Simulation summary

r2SCAN run on orthorhombic Bi₂SbS₄ [Imma, #74] finished: E_form = -0.25 eV per atom
PBEsol run on tetragonal Ag-In compound Ag₈In [I4/mmm, #139] finished: E_form = -0.03 eV per atom
LDA run on BaPb2GaO4F [I4/mcm] (remark: doubtful: it includes the strain energy of another functional's geometry) finished: E_form = -2.09 eV per atom
r2SCAN+rVV10 run on rhombohedral Mn-Fe-Co compound Mn₃Fe₂Co₂ [R3m, #160] (remark: doubtful: it includes the strain energy of another functional's geometry) finished: E_form = 0.49 eV per atom
MACE-MPA-0 (machine-learned potential) run on ZrSn2S3Se3 [R3] (remark: doubtful: it includes the strain energy of another functional's geometry) finished: E_form = -0.67 eV per atom
PET-OMAD-S (machine-learned potential) run on trigonal Pb₆SSe₃Te₂ [P3m1, #156] finished: E_form = -0.47 eV per atom
r2SCAN run on Ti5Al3C [P63/mcm] finished: E_form = -0.50 eV per atom
PET-OMat-S (machine-learned potential) run on Ta5W4Ru [P4/mmm] finished: E_form = -0.17 eV per atom
MACE-MPA-0 (machine-learned potential) run on rhombohedral Hf₅Ga₂Ge₃ (hafnium gallium germanide) [R3̄m, #166] finished: E_form = -0.40 eV per atom
SevenNet-l3i5 (machine-learned potential) run on orthorhombic Ca-Hg-Al-Cd compound Ca₈Hg₆AlCd [Cmmm, #65] finished: E_form = -0.49 eV per atom
r2SCAN+D3(BJ) run on orthorhombic SnCu₂S₂Te [Imm2, #44] (remark: doubtful: it includes the strain energy of another functional's geometry) finished: E_form = -0.34 eV per atom
LDA run on Cd3P2O8 [P-1] (remark: doubtful: it includes the strain energy of another functional's geometry) finished: E_form = -2.10 eV per atom
PBEsol+D3(BJ) run on orthorhombic ordered Zn₀.₇₅Hg₀.₂₅Se [Fmm2, #42], Aem2 ordering (remark: doubtful: it includes the strain energy of another functional's geometry) finished: E_form = -0.41 eV per atom
PBEsol run on tetragonal La₂Ga₂In₂O (lanthanum gallium indium oxide) [I4/mmm, #139] finished: E_form = -0.85 eV per atom
HSE06 run on NiPtCuAl3 [Pmm2] (remark: doubtful: it includes the strain energy of another functional's geometry) finished: E_form = -0.34 eV per atom
RPA@PBEsol run on WCr4Al [F-43m] (remark: doubtful: it includes the strain energy of another functional's geometry) finished: E_form = 0.01 eV per atom